| crystal | system | theory | remark | gallium 2p core-level binding energy minus its mean value in the film without defects [eV] |
|---|---|---|---|---|
| amorphous InGaO_x (In/Ga = 2/1) | Ga atom (neighbours O at 1.87, 1.89, 1.95 and 1.98 Å; H at 1.93 Å; nearest metal In at 3.03 Å; 1.93 Å from the defect) at an O vacancy holding one H (charge -1; as H on metal; the missing O was bonded to 3 In and 1 Ga; nearest metals In at 1.7 Å, Ga at 2.2 Å, In at 2.2 Å, Ga at 2.5 Å and Ga at 3.5 Å) | HSE06 ΔSCF on r2SCAN geometries | not checked against measurements; a learned potential made the glass; metals trap two of the electrons, and in HSE06 such forms are almost never as stable as charge +1; without the cell's charged background, about 0.2 eV higher per unit of positive charge | 0.20 |